Computed values

Compound & Space group & Case & Functional & Remark & Result \\
\hline
rutile TiO2 & - & osmium dopant on a titanium site, charge 0, spin 1, about D2h symmetry, nucleus: Ti with 6 O at 1.92 to 1.97 Å, 3.59 Å from the atom with the most spin, mean of 4 alike & r2SCAN on HSE06 geometries & hardly checked against measurements for such a metal; in a test radical the isotropic part was over 25% off the all-electron value & isotropic ⁴⁷Ti hyperfine coupling a 0.36 MHz; axial ⁴⁷Ti hyperfine coupling b (A∥ = a + 2b) 0.08 MHz \\
tetragonal SrTiO3 & #140 & magnesium dopant on a titanium site neighboring the hydrogen interstitial, charge 0, spin 1/2, about C1 symmetry, nucleus: Ti with 6 O at 1.85 to 2.08 Å, 2.02 Å from the atom with the most spin & PBEsol on HSE06 geometries & this charge is never the stable one; some of the distortion may be the host's own & isotropic ⁴⁷Ti hyperfine coupling a 2.41 MHz; axial ⁴⁷Ti hyperfine coupling b (A∥ = a + 2b) -0.12 MHz; quadrupole coupling eQVzz/h of ⁴⁷Ti 15.1 MHz; net spin on the atom (in its Voronoi cell) -0.023 electrons \\